We ran DFT-PBE on a N dopant on a C site (NC) (next to 6 Nb) in AlNbHfC (P-3m1, no. 164) (1 out of 8) and found that its substitution energy E_sub is -0.7 eV. When an As dopant on a S site (AsS) (site 5 of 8) in MoWTi2S8 (P3m1, no. 156) (1 out of 24) is calculated with DFT (LDA), the density of states N(E) averaged over approximately E_F ± 0.4 eV is 0.339 states/eV per atom. When AlGa3Sb4 (P-43m) is calculated with DFT-HSE06 (remark: doubtful: it includes the strain energy of another functional's geometry), the mixing enthalpy with respect to F-43m AlSb and F-43m GaSb is 0.627 meV per atom. Experimentally, bulk GaN (cubic, F-43m) has a band gap of 3.23 eV (300 K). We ran PBE0@PBE on the (110) facet of zinc-blende GaN (t_film = 8.0 Å) and found that its calculated energy gap is 3.2 eV. We ran DFT-PBEsol on the (11-20) surface of Ga3PAsSb (P3m1) (6.1 Å film) and found that its mean nearest-neighbour distance is 2.430 Å, its vertical distance between the film's topmost and bottommost nuclei is 4.936 Å and its minimum nearest-neighbour distance is 2.325 Å. We ran DFT-PBE on the (001) facet of Cd (Fm-3m, no. 225) (t_film = 11.3 Å) (remark: doubtful) and found that its density of states N(E) averaged over approximately E_F ± 0.2 eV is 0.444 states/eV per atom. We ran DFT-PBE on a P dopant on a S site (P(S)) (site 7 of 7) in V2W2S7Te (P3m1, no. 156) (14.3% P doping) and found that its density of states N(E) averaged over approximately E_F ± 0.4 eV is 0.555 states/eV per atom, its spin polarization near E_F is -16.58 %, its net spin magnetisation per cell is 1.433 μ_B and its maximum spin magnetic moment on a single atom is 0.680 μ_B. We ran GFN1-xTB (tight binding) on In4P3As (I2_12_12_1, no. 24) and found that its mean atomic volume is 27 Å3/atom. We ran DFT-r2SCAN on a Pb dopant on an In site (PbIn) (site 1 of 2) in AlGaIn2Sb4 (P3m1, no. 156) (-2.4% biaxial strain in the (0001) plane (indexed on the ordered cell), 1 in 8) and found that its substitution energy E_sub is 1.2 eV. When the (010) facet of TiHf2C3 (Immm, no. 71) (t_film = 9.0 Å) is calculated with DFT-PBEsol, the density of states N(E) averaged over approximately E_F ± 0.2 eV is 0.164 states/eV per atom. When the (100) surface of CdZn4Se5 (I-4m2) (4.1 Å film) is calculated with DFT-PBEsol, the IP is 5.8 eV. When bulk CdF2 (Fm-3m) is measured, the band gap is 8.0 eV (approximate). We ran PBE0@PBE on the (111) facet of fluorite CdF2 (Fm-3m, no. 225) (t_film = 19.0 Å) and found that its calculated energy gap is 5.8 eV. We ran HSE06@PBE on a sheet of AuBr (P42/ncm) (5 layers) and found that its calculated minimum vertical band gap is 2.426 eV. When the (010) facet of NbTaHfC3 (Imm2, no. 44) (t_film = 4.5 Å) is calculated with PET-OMat-S (machine-learned potential), the E_surf is 1.6 J/m^2. We ran PW91 on the (101) surface of HfTaO4 (P4/mmm) (8.6 Å film) (remark: doubtful: it includes the strain energy of another functional's geometry) and found that its E_surf is 0.9 J/m^2. We ran DFT-r2SCAN on a two-dimensional (2D) nanosheet of Cr2I2ClBr3 (remark: doubtful) and found that its conduction band minimum below the vacuum level is 5.0 eV. When a slab cut parallel to the (10-10) plane of BaCl2 (t ≈ 14 Å, outermost Cl atoms replaced with F) is calculated with HSE06@PBE, the calculated energy gap is 6.2 eV. When bulk ZnSe (cubic, F-43m) is measured, the band gap is 2.6 eV. We ran DFT-HSE06 on the (110) facet of sphalerite ZnSe (t_film = 12.2 Å) and found that its calculated minimum vertical band gap is 2.712 eV. When CuRh2Se4 (I41/amd) is calculated with r2SCAN+SOC, the density of states N(E) averaged over approximately E_F ± 0.4 eV is 0.438 states/eV per atom. We ran DFT (LDA) on a neutral S vacancy (VS) (site 1 of 6) in MoZrS3Te (P3m1, no. 156) (vs. pure elements, 36 atoms/cell) (remark: doubtful: it includes the strain energy of another functional's geometry) and found that its formation energy E_f is 2.7 eV. When TaIn3 (P4/mmm) is calculated with DFT-PBE (remark: doubtful: it includes the strain energy of another functional's geometry), the alloy formation energy referenced to the Im-3m phases of tantalum and indium is 326.4 meV per atom. When a P dopant on a Si site (PSi) in PbSi2C3 (Imm2, no. 44) (1 out of 10) is calculated with DFT-r2SCAN (remark: doubtful: it includes the strain energy of another functional's geometry), the substitution energy E_sub is 1.5 eV. We ran DFT-PBE on neutral antisite Te on the Ir sublattice (TeIr) in IrTe2 (Pa-3, no. 205) (24-site supercell) and found that its density of states N(E) averaged over approximately E_F ± 0.4 eV is 0.595 states/eV per atom. When Cd substituting for Li in LiF2H (R-3m) (1 in 16) is calculated with DFT-PBE, the unit-cell parameter a is 3.120 Å, the lattice parameter c is 13.32 Å, the average nearest-neighbor distance at the 6-coordinate dopant site is 2.492 Å and the relative change in volume per atom is 5.716 %. When the (001) facet of Al2CuMg (Cmcm, no. 63) (t_film = 7.1 Å) is calculated with DFT-r2SCAN, the density of states N(E) averaged over approximately E_F ± 0.2 eV is 0.488 states/eV per atom. We ran DFT (LDA) on a Sb dopant on a Pb site (SbPb) in B1 PbS (1 out of 16) (remark: doubtful: it includes the strain energy of another functional's geometry) and found that its substitution energy E_sub is 0.8 eV. We ran revPBE on the (11-20) facet of Zn4S3Se (P3m1, no. 156) (t_film = 3.8 Å) (remark: doubtful: it includes the strain energy of another functional's geometry) and found that its E_surf is 0.3 J/m^2. When the (001) facet of high-temperature clinoenstatite (MgSiO3) (C2/c, no. 15) (t_film = 7.4 Å) is calculated with DFT-PBE, the conduction band minimum below the vacuum level is 3.3 eV. We ran BLYP on the (001) facet of NaKTe (Pnma, no. 62) (t_film = 18.8 Å) and found that its E_surf is 0.3 J/m^2. We ran PBE+D3(BJ) on Nb2Se3SBr4 (Cm) (remark: doubtful) and found that its average high-frequency dielectric constant is 7.030 and its direction-averaged n(0) is 2.651. We ran DFT-PBEsol on the (11-20) facet of GaCuSSe (P3m1, no. 156) (t_film = 7.7 Å) and found that its conduction band minimum below the vacuum level is 4.5 eV. When a Sb dopant on a Ge site (SbGe) in Ge2SiC (P-4m2, no. 115) (1 out of 16) is calculated with DFT-r2SCAN, the substitution energy E_sub is 1.2 eV.